formula & symmetry & method & result \\
\hline
Ti(SO4)2 & C2/m & HSE06 & theoretical band gap E$_g$ 3.9 eV \\
orthorhombic AuCa$_3$ & Cmcm & r2SCAN & mean atoms-in-molecules (AIM) charge on Ca 1.00 e; mean atoms-in-molecules (AIM) charge on Au -3.00 e \\
monoclinic NpCrNa$_2$O$_6$ & P2$_1$/c & r2SCAN+U & site-resolved magnetic moment (Cr) 2.32 μB; site-resolved magnetic moment (Np) 0.32 μB \\
orthorhombic Sn$_6$Fe$_4$Ca & Fmm2 & r2SCAN & theoretical band gap E$_g$ 0.0 eV \\